With transition-state theory on rev-vdW-DF2//r2SCAN+rVV10, we obtain for the reaction Ta(NtBu)(NMe2)3 → Ta(NtBu)(NMe2)2* + NMe2* (Ta(NtBu)(NMe2)3 = (tert-butylimido)tris(dimethylamido)tantalum) at a full inhibitor layer of aniline (bound by aniline → C6H6N* + ½ H2; 1.9 per nm²), less one molecule per cell, on bare Ru(0001) (1.57 nm² cell, gas at 10 Pa) (remark: not checked against measurements; with estimated vibrations) an Arrhenius activation energy for reaction from the adsorbed state (250 °C) of 1.11 eV, a log10(k/s⁻¹) from the adsorbed state at 250 °C of 2.4, a log10 kr (reverse reaction, kr in s⁻¹) at 250 °C of 8.7 and a log10 of forward reaction events per site per second at 250 °C, disregarding the reverse reaction of 2.4. With transition-state theory on optB88-vdW//r2SCAN+rVV10, we obtain for the reaction [C4H9S]* + ZrCl4 → Cl* + [C4H9S]ZrCl3 at a full inhibitor layer of butanethiol (bound by BuSH → C4H9S* + ½ H2; 5.6 per nm²) on clean TiN (100) facet (1.78 nm² cell, gas at 10 Pa) (remark: not checked against measurements; from a constrained structure, not a true saddle; the reference layer relaxed to a lower form; the top may be a constrained point on the way into the layer; with estimated vibrations) an Arrhenius activation energy for reaction from the adsorbed state (250 °C) of 2.86 eV, a log10(k/s⁻¹) from the adsorbed state at 250 °C of -15.4 and a log10 of the probability of reaction per gas-surface collision at 250 °C of -28.5. Calculations on the reaction Hf(NEtMe)4 → C12H31HfN4* + H* (by C-H scission; Hf(NEtMe)4 = tetrakis(ethylmethylamido)hafnium) at a full inhibitor layer of pyridine (bound by pyridine → C5H4N* + ½ H2; 4.7 per nm²) on clean Cu(111) surface (1.48 nm² cell, gas at 10 Pa) with transition-state theory on rev-vdW-DF2//r2SCAN+rVV10 (remark: not checked against measurements; a higher saddle may lie on the way; the inhibitors move aside, over an unknown barrier; with estimated vibrations) yield an Arrhenius activation energy for reaction from the adsorbed state (250 °C) of 2.71 eV, a log10(k/s⁻¹) from the adsorbed state at 250 °C of -13.7, a log10 kr (reverse reaction, kr in s⁻¹) at 250 °C of 9.1 and a log10 of the probability of reaction per gas-surface collision at 250 °C of -29.1. Calculations on the reaction [C4H10O3Si]H* + HfCl4 → [C4H10O3Si]HfCl3* + HCl at a full inhibitor layer of butyltrihydroxysilane (bound by Si(nBu)(OH)3 + NH2* → SiC4H11O3* + NH3; 3.4 per nm²) on a-Si3N4 with 4.3 NH2/nm² and 4.3 NH/nm² (1.16 nm² cell, gas at 10 Pa) with transition-state theory on rev-vdW-DF2//r2SCAN+rVV10 (remark: not checked against measurements; from a constrained structure, not a true saddle; its edge-sharing tetrahedra may be unusually reactive; one patch of a glass that a learned potential made; the slab has a lower form; the top may be a constrained point on the way into the layer; with estimated vibrations) yield an Arrhenius activation energy for reaction from the adsorbed state (250 °C) of 0.44 eV, a log10(k/s⁻¹) from the adsorbed state at 250 °C of 10.1 and a log10 of the probability of reaction per gas-surface collision at 250 °C of -2.9. With transition-state theory on r2SCAN+rVV10, we obtain for the reaction O-H* + SiMe2(nBu)(NMe2) → O-SiMe2(nBu)* + HNMe2 (SiMe2(nBu)(NMe2) = butyl(dimethylamino)dimethylsilane) on methylated amorphous SiO2 (a model of SiOCH), with 2.8 Si-CH3 and 1.4 OH per nm² (1.45 nm² cell, gas at 10 Pa) (remark: this method missed its lab check on sticking probabilities; one patch of a glass that a learned potential made; the slab may have a lower form) an Arrhenius activation energy for reaction from the adsorbed state (250 °C) of 0.66 eV, a base-10 logarithm of the Arrhenius A factor for reaction from the adsorbed precursor state in s⁻¹ at 250 °C of 11.4, a log10(k/s⁻¹) from the adsorbed state at 250 °C of 5.0, a log10 kr (reverse reaction, kr in s⁻¹) at 250 °C of -0.8 and a log10 of the probability of reaction per gas-surface collision at 250 °C of -4.9. Calculations on the reaction C6H17N2Si* + H2O → SiMe2(NMe2)2 + OH* at a full inhibitor layer of bis(dimethylamino)dimethylsilane (bound by SiMe2(NMe2)2 → SiC6H17N2* + ½ H2; 2.0 per nm²) on clean Mo(110) surface (1.54 nm² cell, gas at 10 Pa) with transition-state theory on optB88-vdW//r2SCAN+rVV10 (remark: r2SCAN+rVV10 missed its lab check on layers' densities and losses; includes a rearrangement of the surface) yield an Arrhenius activation energy for reaction from the adsorbed state (250 °C) of 0.46 eV and a log10(k/s⁻¹) from the adsorbed state at 250 °C of 8.8. With transition-state theory on optB88-vdW//r2SCAN+rVV10, we obtain for the reaction Ru(EtCp)2 → C14H17Ru* + H* (by C-H scission, and then H2O leaves to the gas; Ru(EtCp)2 = bis(ethylcyclopentadienyl)ruthenium) at a full inhibitor layer of acetic acid (bound by AcOH + OH* → C2H3O2* + H2O; 5.6 per nm²), less one molecule per cell, on Cu2O(100) with 5.6 bridging OH per nm² (a model of copper's native oxide) (1.43 nm² cell, gas at 10 Pa) (remark: not checked against measurements; with estimated vibrations) an Arrhenius activation energy for reaction from the adsorbed state (250 °C) of 1.85 eV, a log10(k/s⁻¹) from the adsorbed state at 250 °C of -5.0, a log10 kr (reverse reaction, kr in s⁻¹) at 250 °C of 7.7, a kB T² d ln k_des/dT for the gaseous product at 250 °C of 0.91 eV, a decadic logarithm of the rate constant for release of the gaseous product from the surface in s⁻¹ at 250 °C of 7.7 and a log10 of the probability of reaction per gas-surface collision at 250 °C of -15.6. With transition-state theory on r2SCAN+rVV10, we obtain for the reaction Mo(NMe2)4 → C8H23MoN4* + H* (by C-H scission; Mo(NMe2)4 = tetrakis(dimethylamido)molybdenum) at a full inhibitor layer of aniline (bound by aniline → C6H6N* + ½ H2; 2.0 per nm²) on bare W(110) (1.48 nm² cell, gas at 10 Pa) (remark: not checked against measurements; an unconfirmed saddle; with estimated vibrations) an Arrhenius activation energy for reaction from the adsorbed state (250 °C) of 0.46 eV, a base-10 logarithm of the Arrhenius A factor for reaction from the adsorbed precursor state in s⁻¹ at 250 °C of 8.6, a log10(k/s⁻¹) from the adsorbed state at 250 °C of 4.2, a log10 kr (reverse reaction, kr in s⁻¹) at 250 °C of 3.2 and a log10 of the probability of reaction per gas-surface collision at 250 °C of -6.4.